compound; space group; system; theory; remark; result
neutral Tc atom interacting with a neutral Cd atom in vacuum; -; most stable electronic state found; scalar-relativistic r2SCAN; -; "highest occupied molecular orbital (HOMO) energy at r = 0.8 Å -4.23 eV; highest occupied molecular orbital (HOMO) energy at r = 0.9 Å -4.38 eV; highest occupied molecular orbital (HOMO) energy at r = 1 Å -4.55 eV; highest occupied molecular orbital (HOMO) energy at r = 1.1 Å -4.61 eV; highest occupied molecular orbital (HOMO) energy at r = 1.2 Å -4.44 eV; highest occupied molecular orbital (HOMO) energy at r = 1.3 Å -4.23 eV"
adsorbate-free W(110); -; "surface W atom (bonded to 10 W, and to 2 C of the adsorbate; 0.1 Å above the adsorbate-free surface's top heavy atom) beside intact adsorbed pyrrole, adsorption density 0.88 nm⁻²"; r2SCAN ΔSCF on r2SCAN+rVV10 geometries; its lab check passed, but had no case like this; "binding energy Eb of the tungsten 4f7/2 level with respect to the Fermi energy after calibration to one experimental line 31.50 eV; W 4f7/2 chemical shift referenced to the substrate's own W 4f7/2 line 0.11 eV; initial-state component of the W 4f7/2 binding energy shift with respect to the substrate line 0.29 eV; final-state component of the W 4f7/2 CLS (referenced to the substrate line) -0.18 eV"
amorphous Na2Si2O5; -; reaction Na-O + H2O → Na-OH + H-O of one molecule with one Na-O bond, at one 2.33 Å bond picked as typical, with the attacked Na bonded to 5 O, and the leaving O to 1 Si and 3 Na at angles of 94°, 101° and 113° to the bond; r2SCAN+rVV10; "this method missed its lab check on reaction energies; a learned potential made the glass; other bonds change too; the search is unsure in glasses with a metal; the attacked bond doesn't fully break"; "ΔG of reaction at 25 °C, 1 bar per gas 0.95 eV; ΔG of reaction at 400 °C, 1 bar per gas 1.57 eV; ΔG of reaction at 900 °C, 1 bar per gas 2.35 eV"
Gd-substituted wurtzite Al₀.₆₇Sc₀.₃₃N (12.5% cation-site substitution); -; fully relaxed, single Al₂₆Sc₁₆Gd₆N₄₈ SQS; HSE06 hybrid DFT; -; stiffened longitudinal acoustic velocity along c 7.57 km/s
a-In–Ga–Zn–O with cation ratio In:Ga:Zn = 3:1:2; -; Zn atom (bonded to 4 O at 1.90 to 2.07 Å), non-defective cell, melt-quench realization 6; HSE06 on r2SCAN geometries; "such values missed their lab check; a learned potential made the glass"; ⁶⁷Zn quadrupolar coupling constant C_Q 19.1 MHz
Sn₆Ru₄Y; No. 121; r²SCAN geometry; r2SCAN + SOC; -; ⟨vF⟩ 1.65 ×10⁵ m/s
Pca2_1 HfO₂ (011) slab in vacuum (8 cation layers); -; c-axis polarization, 3 H₂O added to each side of the slab, in-plane cell area 37 Å²; r2SCAN+rVV10; not checked against measurements; "average bond length d_avg of O coordinated to 3 metal atoms at the surface with positive polarization charge 2.08 Å; average Bader charge of O_3c on the P+ surface -1.30 e; mean bond distance to the cation for 1-coordinate OH on the positively polarised face 2.10 Å; mean atoms-in-molecules (AIM) charge of OH linked to 1 cation on the positively poled face -0.70 e; mean distance from OH to its 2 neighboring cations at the surface with positive polarization charge 2.17 Å; mean net charge from Bader analysis of OH with 2 cation neighbours on the polarisation's positive face -0.71 e"
neutral B atom interacting with a neutral Ne atom in vacuum; -; lowest state found, referenced to the free atoms; scalar-relativistic LDA; not checked against measurements; "interatomic potential at 0.6 Å 85.75 eV; interatomic potential at 0.7 Å 47.34 eV; interatomic potential at 0.8 Å 26.66 eV; interatomic potential at 0.9 Å 15.46 eV; interatomic potential at 1 Å 9.301 eV; interatomic potential at 1.1 Å 5.861 eV"